Calculated properties

At the PBE level, the (110) surface of RuCoAl2 in P4/mmm (4.1 Å film) shows a work function of 4.71 eV.
According to PBEsol, the (001) facet of rutile-type IrO2 (7.9 Å film) has a work function of 5.06 eV.
At the PBEsol level, the (101) facet of L10 FePt in P4/mmm, no. 123 (4.4 Å film) shows a work function of 4.92 eV.
At the PBEsol level, the (110) facet of Pt2GeSi in P4mm, no. 99 (4.9 Å film) shows a work function of 4.85 eV.
According to r²SCAN, a (11-20)-oriented slab of BaSn5 (about 8 Å thick) has a work function of 3.70 eV.
At the r²SCAN level, a sheet of NiGaS2Br2 shows a work function of 5.78 eV.
According to PBEsol, the (010) surface of SrScSn2Si2 in Amm2 (8.5 Å film) has a work function of 3.57 eV.
According to optB88-vdW, the (100) facet of RuVO4 in Cmmm, no. 65 (6.5 Å film) has a work function of 5.30 eV.